DFT results

perovskite SrZrO₃ with 1 La_Sr and 1 Na_Sr substitutions in 8 formula units, lowest arrangement found, stress-free, space group Pm, pseudocubic axes a ≤ b ≤ c, single domain at 0 K and fixed strain by r2SCAN+rVV10 with PBEsol's Born charges and ε∞ (remark: this method missed its lab check; the cell is polar, so this may be a frozen ferroelectric's response; its force constants are noisier than usual) → smallest eigenvalue of the static dielectric tensor 30.0, middle eigenvalue of ε_static 34.5, static relative permittivity εr (maximum principal value) 34.7
amorphous multicomponent oxide with In, Ga and Zn cations in a mole ratio of 3:1:2, O atom (bonded to 4 In; 3.78 Å from the defect) at interstitial H (charge +1; as a hydroxyl; nearest metals Ga at 2.3 Å, In at 2.7 Å, In at 2.7 Å, In at 2.9 Å and In at 2.9 Å) by LAK on r2SCAN geometries (remark: such values missed their lab check; a learned potential made the glass; includes a lasting rearrangement of the glass) → ¹⁷O quadrupolar coupling constant C_Q 2.51 MHz
vacancy on the Si site near the Al₂O₃-on-4H-SiC(0001) interface, 4.0 Å into the 4H-SiC from interface 2, the C face, (000-1), of 4H-SiC against Al2O3, at a site bonded to 4 C by HISS (remark: one site in one model; a metastable level in HSE06; the defect moves or rebonds away from this site; includes a wider rearrangement of the stack; involves a charge that breaks a bond of the interface's own; the same calculation in HSE06 missed its lab check) → +1/0 trap level above the valence band edge of 4H-SiC 1.87 eV
solid Ti(C5H4tBu)2Cl2, molecular crystal, space group P212121, 4 formula units per primitive cell by rev-vdW-DF2 (remark: this method missed its lab check on differences between like compounds) → ΔZPVE (solid → vapor) -3.3 kJ/mol
the reaction Al(iPr-amd)I* → AlI* + iPr-amd* on Al/Cu-terminated θ-CuAl2(101), iPr-amd: N,N'-diisopropylacetamidinate by RPBE//rev-vdW-DF2 → reaction barrier measured from the adsorbed reactant 1.31 eV
interstitial C near the interface of SiO2 on 4H-SiC(11-20), 0.7 Å into the amorphous SiO2 from interface 2, bonded to 1 C + 1 O at charge +2, bonded to 1 O + 2 Si at charge -2 by TASK (remark: one site in one model; one charge is only metastable; includes a wider rearrangement of the stack; the defect moves or rebonds away from this site; its depth differs with its charge; the same calculation in HSE06 missed its lab check) → -1/-2 trap level above the valence band edge of 4H-SiC 3.62 eV
surface reaction CH₃C(C)NH₂_ads → CH₂C(C)NH₂_ads + H_ads on CoSi₂(110), Co/Si termination by RPBE//rev-vdW-DF2 (remark: the barrier may be too low, as DFT didn't follow the whole path) → reaction barrier measured from the adsorbed reactant 1.40 eV
S at the Σ9 (114)[1-10] symmetric tilt grain boundary in bcc W, most stable interstitial site, one solute atom per 0.85 nm² by r2SCAN (remark: this method missed its lab check) → E_seg relative to a substitutional site in bulk W (negative if bound) -3.71 eV
α-aluminum oxide, complex of a Mg substitutional on Al and a vacant O site, net spin 1 μB at charge 0 and 0 μB at charge -1 by DD-r2SCAN (remark: such values missed their lab check) → relaxation energy in charge state 0, from the equilibrium geometry of charge state -1 1.70 eV, Huang-Rhys parameter for charge state 0, from the relaxed geometry of charge state -1 25, effective phonon energy ħΩ in charge state 0, along the 0/-1 configuration coordinate 60 meV, relaxation energy in charge state -1, from the equilibrium geometry of charge state 0 1.64 eV, Huang-Rhys parameter for charge state -1, from the relaxed geometry of charge state 0 25, effective phonon energy ħΩ in charge state -1, along the 0/-1 configuration coordinate 60 meV
the reaction H2O* → OH* + H* on Ru(0001) precovered with 2.9 CH2CHCH2 per nm², 1.02 nm² cell by rev-vdW-DF2 (remark: this method missed its lab check on clean surfaces' barriers; it binds differently on the clean surface) → ΔEa,app (covered − clean), with gas-phase reference states -0.05 eV
the reaction Ti(N(CH3)2)2Cl2* + H* → Ti(N(CH3)2)Cl2* + HN(CH3)2* on Al-terminated γ-TiAl(110) precovered with 6.6 H per nm², 1.37 nm² cell by harmonic transition-state theory on RPBE//rev-vdW-DF2 (remark: the layer rearranges into a lower form than its reference; the layer has a lower arrangement that the search missed; the barrier may be too low, as DFT didn't follow the whole path; DFT didn't follow the whole path; may be too fast, as any rise to the separated fragments isn't counted) → log10(kf/s⁻¹) at 200 °C, per site at unit coverages -4.8, log10(kf/s⁻¹) at 300 °C, per site at unit coverages -1.5, log10(kf/s⁻¹) at 400 °C, per site at unit coverages 0.8
α-cristobalite SiO2(101) with 4.9 single silanols per nm², band of the O-H stretch of hydrogen-bonded OH bonded to Si (one mode per cell) at the reacting site after the step Zn-O-H* + Hf(NMe2)4 → Zn-O-Hf(NMe2)3* + HNMe2 (earlier: ZnMe2 binds at O-H and loses Me as CH4, then H2O replaces the grafted group's Me with OH, releasing CH4), 1.6 nm² cell by r2SCAN+rVV10 (remark: the product may have lower forms) → average length of the stretching bonds 1.011 Å, Cartesian interatomic force constant along the bond 28.9 eV/Å², H···O hydrogen-bond length 1.56 Å